Simulation summary

- Pt3AgCu4 (P2/m): DFT-PBEsol density of states within about 0.2 eV of the Fermi level 0.409 states/eV per atom
- TaZr3Se8 (P2/m): rev-vdW-DF2 (remark: doubtful: it includes the strain energy of another functional's geometry) energy relative to the R-3m order 5.146 meV/atom
- In4C3 (R-3m), uniaxially strained by +4.5% along [11-20], zero transverse strain: PET-MAD-S 1.6 (machine-learned potential) energy relative to the unstrained cell 19.77 meV/atom, uniaxial stress, positive in tension 7.907 GPa
- RuPrBa2O6 (P4/mmm), P4/mmm chemical order, 67% hetero-pairs: mBEEF (remark: doubtful: it includes the strain energy of another functional's geometry) energy relative to the Fm-3m order 46.06 meV/atom
- FrCs3H4O4 (Cm): DFT-r2SCAN energy relative to the P1 order with 50% unlike pairs -0.163 meV/atom
- ZrCu2Sr2Se5 (C2/m): DFT-PBEsol volume 23 Å³/atom
- Ga2CoIr2FeZr2 (P-4m2): DFT-PBEsol density of states within about 0.2 eV of the Fermi level 0.333 states/eV per atom, spin polarisation near the Fermi level -6.12 %, shear modulus (Hill average) 69.01 GPa, Young's modulus (Hill average) 186.1 GPa, elastic constant C11 310.5 GPa, elastic constant C12 127.1 GPa
- ZnCdO2 (P3m1), [1-100] axis strained uniaxially by -0.5%: PBEsol+D3 calculated band gap 0.0 eV
- Sc4C3P (R-3m): TM formation energy -0.5 eV/atom
- CaAsO3 (R-3): DFT-r2SCAN volume 12 Å³/atom
- CeLu2In3 (P4/mmm): PET-OMat-S (machine-learned potential) (remark: without LO-TO splitting) highest zone-center phonon 129 cm-1
- Mn2IrNi3Ga2 (P-4m2): DFT (LDA) elastic constant C13 202.6 GPa, elastic constant C33 270.8 GPa, elastic constant C44 123.0 GPa, largest spin moment on one atom 3.012 μB, magnetocrystalline anisotropy (positive for an easy axis) -0.036 meV/atom, magnetocrystalline anisotropy per volume (positive for an easy axis) -0.492 MJ/m³